DFT results

PBEsol predicts that a (100) slab of Ta2NbWRu2 (#65) (6.7 Å slab) has a mean density of states in a window of roughly ±0.2 eV centred on E$_{F}$ of 0.852 states/eV per atom.
r2SCAN predicts that a (11$\bar{2}$0) thin film of zirconium oxide Zr$_{3}$O (about 11 Å thick, with Hf for the outermost Zr) has a mean density of states in a window of roughly ±0.2 eV centred on E$_{F}$ of 0.693 states/eV per atom.
r2SCAN gives the (11-20) surface of SrAuAg2 (R3m) (9.3 Å film) a mean density of states in a window of roughly ±0.2 eV centred on E$_{F}$ of 0.367 states/eV per atom.
PBEsol gives the (11$\bar{2}$0) face of titanium molybdenum carbide TiMoC (R3m, No. 160) (7.5 Å film) (remark: doubtful: the cells may differ in a second way, such as a distortion that only some of them made, so their differences needn't come from the stated change) a mean density of states in a window of roughly ±0.2 eV centred on E$_{F}$ of 0.854 states/eV per atom.
r²SCAN+SOC predicts that a (110)-oriented MnP-type PtGe surface (6.2 Å film) has a mean density of states in a window of roughly ±0.2 eV centred on E$_{F}$ of 0.369 states/eV per atom.
HSE12 gives the hafnium gallium carbide Hf$_{2}$GaC (R$\bar{3}$m, No. 166) a mean density of states in a window of roughly ±0.2 eV centred on E$_{F}$ of 0.215 states/eV per atom and a mean Fermi speed of 7.717 10⁵ m/s.
LDA predicts that MgTi$_{2}$Mo intermetallic (P4/mmm, No. 123) has a mean density of states in a window of roughly ±0.2 eV centred on E$_{F}$ of 1.091 states/eV per atom and a mean Fermi speed of 2.534 10⁵ m/s.
r²SCAN+rVV10 gives the (110) face of V$_{4}$W$_{3}$Cr intermetallic (P4/mmm, No. 123) (6.4 Å film) a mean density of states in a window of roughly ±0.2 eV centred on E$_{F}$ of 1.040 states/eV per atom.
HISS gives the (110) face of platinum germanide Pt$_{5}$Ge$_{2}$ (C2/c, No. 15) (9.9 Å film) a mean density of states in a window of roughly ±0.2 eV centred on E$_{F}$ of 0.355 states/eV per atom.
HSE06 predicts that a (100) thin film of Pt$_{2}$Pd$_{3}$Zn$_{2}$ intermetallic (about 13 Å thick (on the ordered crystal's own axes)) has a mean density of states in a window of roughly ±0.2 eV centred on E$_{F}$ of 0.509 states/eV per atom.
HSE06 gives the (100) face of IrPtNi$_{2}$Al$_{4}$ intermetallic (I4mm, No. 107) (4.1 Å film) a mean density of states in a window of roughly ±0.2 eV centred on E$_{F}$ of 0.421 states/eV per atom.
r²SCAN+rVV10 predicts that the (101) face of RhCu$_{4}$Al$_{5}$ intermetallic (P4/m, No. 83) (10.9 Å film) has a mean density of states in a window of roughly ±0.2 eV centred on E$_{F}$ of 0.303 states/eV per atom.
HISS predicts that the (001) face of MnNi$_{5}$Zn$_{6}$ intermetallic (Immm, No. 71) (5.6 Å film) has a mean density of states in a window of roughly ±0.2 eV centred on E$_{F}$ of 0.266 states/eV per atom, a degree of spin polarisation around E$_{F}$ of -16.50 % and a largest local magnetic moment (spin contribution) of 4.192 μ_B.
PBEsol predicts that the (010) face of La$_{3}$Al$_{2}$Sn$_{2}$ intermetallic (Immm, No. 71) (4.6 Å film) has a mean density of states in a window of roughly ±0.2 eV centred on E$_{F}$ of 1.044 states/eV per atom.
HSE06 predicts that a (001) thin film of Y$_{3}$Ag$_{8}$ intermetallic (about 11 Å thick ({210} on the underlying cubic axes), with Cu for the outermost Ag) has a mean density of states in a window of roughly ±0.2 eV centred on E$_{F}$ of 0.413 states/eV per atom.
HSE06 gives the (100) face of Fe$_{4}$Pt$_{4}$Ni intermetallic (I4/mmm, No. 139) (12.1 Å film) a mean density of states in a window of roughly ±0.2 eV centred on E$_{F}$ of 0.348 states/eV per atom, a degree of spin polarisation around E$_{F}$ of -33.93 % and a largest local magnetic moment (spin contribution) of 3.460 μ_B.
PBEsol gives the (10-10) surface of Rh2Co (P-3m1) (9.1 Å film) a mean density of states in a window of roughly ±0.2 eV centred on E$_{F}$ of 1.500 states/eV per atom, a degree of spin polarisation around E$_{F}$ of -14.63 % and a largest local magnetic moment (spin contribution) of 1.911 μ_B.
rMS-RPBEl gives PtNi$_{4}$ intermetallic (I4/m, No. 87) a mean density of states in a window of roughly ±0.2 eV centred on E$_{F}$ of 1.161 states/eV per atom, a degree of spin polarisation around E$_{F}$ of -70.13 % and a largest local magnetic moment (spin contribution) of 0.774 μ_B.
HISS predicts that a (001) thin film of SrPtIn intermetallic (about 14 Å thick (on the ordered crystal's own axes), with Ni for the outermost Pt) has a mean density of states in a window of roughly ±0.2 eV centred on E$_{F}$ of 0.420 states/eV per atom.
HSE03 gives the (110) face of Ti$_{4}$IrCu intermetallic (P4/mmm, No. 123) (8.5 Å film) a mean density of states in a window of roughly ±0.2 eV centred on E$_{F}$ of 0.641 states/eV per atom.
r2SCAN predicts that the (110) face of AgCu intermetallic (P4/mmm, No. 123) (6.1 Å film) (remark: doubtful) has a mean density of states in a window of roughly ±0.2 eV centred on E$_{F}$ of 0.243 states/eV per atom.
HSE06 predicts that the (100) face of RhCo$_{2}$ intermetallic (P4/nmm, No. 129) (3.9 Å film) has a mean density of states in a window of roughly ±0.2 eV centred on E$_{F}$ of 0.403 states/eV per atom, a degree of spin polarisation around E$_{F}$ of -28.13 % and a largest local magnetic moment (spin contribution) of 2.329 μ_B.
r2SCAN predicts that the (110) face of RuCuAl$_{2}$ intermetallic (Fm$\bar{3}$m, No. 225) (10.5 Å film) has a mean density of states in a window of roughly ±0.2 eV centred on E$_{F}$ of 0.398 states/eV per atom.
HSE06 predicts that the (001) surface of Li2AuSn2 (I41/amd) (14.7 Å film) has a mean density of states in a window of roughly ±0.2 eV centred on E$_{F}$ of 0.358 states/eV per atom.
HSE12s predicts that TaNb$_{2}$Mo$_{5}$ intermetallic (I4/mmm, No. 139) has a mean density of states in a window of roughly ±0.2 eV centred on E$_{F}$ of 0.459 states/eV per atom.
PBEsol gives the (11-20) surface of Zr2SbP (P63/mmc) (5.7 Å film) (remark: doubtful) a mean density of states in a window of roughly ±0.2 eV centred on E$_{F}$ of 0.275 states/eV per atom.
HSE06 predicts that the (010) face of Sr$_{2}$CaAu intermetallic (Pnma, No. 62) (5.2 Å film) has a mean density of states in a window of roughly ±0.2 eV centred on E$_{F}$ of 0.759 states/eV per atom.
BEEF-vdW gives the (10-10) surface of Sc6IrAs2 (P-62m) (19.0 Å film) a mean density of states in a window of roughly ±0.2 eV centred on E$_{F}$ of 1.186 states/eV per atom.
HSE06 predicts that the zirconium titanium germanide ZrTi$_{3}$Ge$_{2}$ (I4mm, No. 107) has a mean density of states in a window of roughly ±0.2 eV centred on E$_{F}$ of 0.750 states/eV per atom.
vdW-DF3-opt1 gives a (100) thin film of cobalt nitride Co$_{2}$N (about 8 Å thick) a mean density of states in a window of roughly ±0.2 eV centred on E$_{F}$ of 0.997 states/eV per atom.
PBEsol gives the (100) face of ScRuPtSn intermetallic (I$\bar{4}$m2, No. 119) (10.7 Å film) a mean density of states in a window of roughly ±0.2 eV centred on E$_{F}$ of 0.522 states/eV per atom.
HSE06 gives the (0001) surface of Pd2Ga2Al (P-3m1) (10.3 Å film) a mean density of states in a window of roughly ±0.2 eV centred on E$_{F}$ of 0.179 states/eV per atom.